Computed values

Crystal & Space group & Theory & Remark & Formation energy [eV/atom] \\
\hline
CuBiTe & Pmn21 & LDA & - & 0.01 \\
cubic Sr$_6$Pb$_2$SO & No. 225 & LDA & - & -1.56 \\
monoclinic Sr$_2$CaPd$_3$Si$_6$ & No. 12 & SevenNet-0 (machine-learned potential) & - & -0.61 \\
tetragonal AgCu$_2$SbTe$_4$ & No. 121 & PET-MAD-S 1.6 (machine-learned potential) & - & -0.08 \\
hexagonal WNbCSn & No. 187 & GGA-PBEsol & - & -0.19 \\
CaSr3S4 & P4/mmm & GGA-PBEsol & - & -2.19 \\
tetragonal Y$_2$Ga & No. 140 & TM & doubtful: it includes the strain energy of another functional's geometry & -0.45 \\
tetragonal Cu$_2$TlBSe$_4$ & No. 82 & HSE06 & doubtful: it includes the strain energy of another functional's geometry & -0.25 \\
Ti2TaNbGe2 & P-4m2 & HSE06 & - & -0.55 \\
hexagonal MgBe$_3$Se$_4$ & No. 186 & mBEEF & doubtful: it includes the strain energy of another functional's geometry & -0.97 \\
triclinic Ge$_3$Se$_5$O & No. 1 & HSE06 & - & -0.40 \\
tetragonal Ru$_2$NiGa & No. 123 & GGA-PBEsol & - & -0.05 \\
tetragonal KNaZn$_2$P$_2$ & No. 99 & GGA-PBEsol & - & -0.40 \\
Ge4SSe2Te & P4/mmm & LDA & doubtful: it includes the strain energy of another functional's geometry & -0.18 \\
trigonal Ta$_2$ZrCN$_2$ & No. 156 & TPSS & doubtful: it includes the strain energy of another functional's geometry & -1.09 \\
monoclinic Na$_2$BiInSe$_4$ & No. 10 & GGA-PBEsol & - & -0.75 \\
trigonal Ag$_2$TeF$_6$ & No. 162 & rSCAN & doubtful: it includes the strain energy of another functional's geometry & -1.73 \\
trigonal Zr$_3$NbGa$_2$N$_2$ & No. 156 & r²SCAN & - & -1.14 \\
trigonal Ge$_2$SnS$_2$Te & No. 156 & PET-OMAD-S (machine-learned potential) & - & -0.25 \\
rhombohedral Sc$_2$GeTe & No. 160 & GGA-PBEsol & - & -1.01 \\
orthorhombic V$_2$Nb$_2$CN$_3$ & No. 38 & r²SCAN & - & -1.02 \\
Cs2AcLaTeS3 & Pm & SCAN+rVV10 & - & -2.06 \\
Ti2TaMo3 & P4mm & HSE06 & - & -0.08 \\
NbNi2 & Immm & LAK & doubtful: it includes the strain energy of another functional's geometry & -0.11 \\